DFT results

Formula & Space group & Case & Functional & Remark & Result \\
\hline
HgP6ON10 & #12 & H interstitial (H_i) & the study of a defect in DD-RSH-CAM (with r2SCAN+rVV10's lattice and size correction) & - & E_C − E_D of interstitial hydrogen (DD-RSH-CAM) 1.14 eV; DD-RSH-CAM acceptor ionisation energy of the defect, measured from the valence band edge 3.87 eV; deepest defect level from the nearest band edge (DD-RSH-CAM) 1.14 eV; formation energy of interstitial H⁺ with the Fermi level at the valence band maximum (DD-RSH-CAM, H2 gas reference) -2.28 eV \\
corundum-type gallium oxide & - & H interstitial (H_i) & the study of a defect in DD-RSH-CAM (with r2SCAN+rVV10's lattice and size correction) & - & E_C − E_D of interstitial hydrogen (DD-RSH-CAM) 0.05 eV; DD-RSH-CAM acceptor ionisation energy of the defect, measured from the valence band edge 5.93 eV; deepest defect level from the nearest band edge (DD-RSH-CAM) 0.05 eV; formation energy of interstitial H⁺ with the Fermi level at the valence band maximum (DD-RSH-CAM, H2 gas reference) -2.90 eV \\
Sn3O4F4 & #115 & H interstitial (H_i) & the study of a defect in DD-RSH-CAM (with r2SCAN+rVV10's lattice and size correction) & - & E_C − E_D of interstitial hydrogen (DD-RSH-CAM) 0.21 eV; deepest defect level from the nearest band edge (DD-RSH-CAM) 0.21 eV; formation energy of interstitial H⁺ with the Fermi level at the valence band maximum (DD-RSH-CAM, H2 gas reference) -4.31 eV \\
Cd2Li3SbO6 & #70 & H interstitial (H_i) & a hydrogen-like model (on r2SCAN's band mass) & a hydrogen-like estimate & E_C − E_D of interstitial hydrogen (DD-RSH-CAM) 0.01 eV; deepest defect level from the nearest band edge (DD-RSH-CAM) 0.01 eV \\
AlOsNCl6 & Pc & interstitial H & the study of a defect in DD-RSH-CAM (with r2SCAN+rVV10's lattice and size correction) & - & E_C − E_D of interstitial hydrogen (DD-RSH-CAM) 4.19 eV; DD-RSH-CAM acceptor ionisation energy of the defect, measured from the valence band edge 3.86 eV; deepest defect level from the nearest band edge (DD-RSH-CAM) 1.98 eV; formation energy of interstitial H⁺ with the Fermi level at the valence band maximum (DD-RSH-CAM, H2 gas reference) -1.28 eV \\
CdLi2GeO4 & #7 & H interstitial (H_i) & the study of a defect in DD-RSH-CAM (with r2SCAN's lattice and size correction) & - & E_C − E_D of interstitial hydrogen (DD-RSH-CAM) 0.70 eV; DD-RSH-CAM acceptor ionisation energy of the defect, measured from the valence band edge 5.57 eV; deepest defect level from the nearest band edge (DD-RSH-CAM) 0.70 eV; formation energy of interstitial H⁺ with the Fermi level at the valence band maximum (DD-RSH-CAM, H2 gas reference) -3.61 eV \\
InZnF3 & #221 & H interstitial (H_i) & the study of a defect in DD-RSH-CAM (with r2SCAN's lattice and size correction) & - & E_C − E_D of interstitial hydrogen (DD-RSH-CAM) 1.50 eV; DD-RSH-CAM acceptor ionisation energy of the defect, measured from the valence band edge 3.04 eV; deepest defect level from the nearest band edge (DD-RSH-CAM) 1.50 eV; formation energy of interstitial H⁺ with the Fermi level at the valence band maximum (DD-RSH-CAM, H2 gas reference) -1.04 eV \\
LiGeO2F & #12 & H interstitial (H_i) & the study of a defect in DD-RSH-CAM (on r2SCAN+rVV10's structures) & - & E_C − E_D of interstitial hydrogen (DD-RSH-CAM) 1.40 eV; DD-RSH-CAM acceptor ionisation energy of the defect, measured from the valence band edge 8.17 eV; deepest defect level from the nearest band edge (DD-RSH-CAM) 1.40 eV \\
Sn2ZnCa2O7 & #36 & H interstitial (H_i) & the study of a defect in DD-RSH-CAM (with r2SCAN+rVV10's lattice and size correction) & - & E_C − E_D of interstitial hydrogen (DD-RSH-CAM) 0.31 eV; DD-RSH-CAM acceptor ionisation energy of the defect, measured from the valence band edge 4.89 eV; deepest defect level from the nearest band edge (DD-RSH-CAM) 0.31 eV; formation energy of interstitial H⁺ with the Fermi level at the valence band maximum (DD-RSH-CAM, H2 gas reference) -3.19 eV \\
SnHfO4 & #30 & H interstitial (H_i) & the study of a defect in DD-RSH-CAM (with r2SCAN+rVV10's lattice and size correction) & - & E_C − E_D of interstitial hydrogen (DD-RSH-CAM) 0.45 eV; DD-RSH-CAM acceptor ionisation energy of the defect, measured from the valence band edge 5.70 eV; deepest defect level from the nearest band edge (DD-RSH-CAM) 0.45 eV; formation energy of interstitial H⁺ with the Fermi level at the valence band maximum (DD-RSH-CAM, H2 gas reference) -3.39 eV \\